At the PET-MAD-S 1.6 (machine-learned potential) level, Cs2LiGaH4F2 (C2/m) shows a volume of 16.7 Å³ per atom. At the GFN1-xTB (tight binding) level, ordered Ga0.75Al0.25P (Amm2) shows a volume of 22.2 Å³ per atom.